DFT results

crystal, space group, system, theory, remark, result
Sn3GeSi10, #160, -, MS2, -, calculated Eg (direct) 0.595 eV
BaCF, #12, -, r2SCAN, -, heat of formation -2.19 eV/atom
NaPbCoH6, #8, -, PBEsol+DMFT, -, highest long-lived on-site d-electron moment in the paramagnetic (PM) phase 0.000 μB; largest instantaneous d-shell moment m_inst 1.233 μB
SrMgZnSi2, #131, -, r2SCAN, -, cell volume per atom 20.7 Å3/atom
C22H12N2O2S, P-1, at 1.5 GPa, LDA, doubtful, effective mass of electrons 3.95 m_0
InAl2P2Sb, #8, -, r2SCAN, -, bulk elastic modulus 70 GPa
CaSO3, P21/c, -, PBEsol, doubtful, reciprocal of the direction-averaged inverse hole effective mass 3.526 m_0
RbAlBiH, #156, -, PBEsol, -, effective mass of electrons 0.05 m_0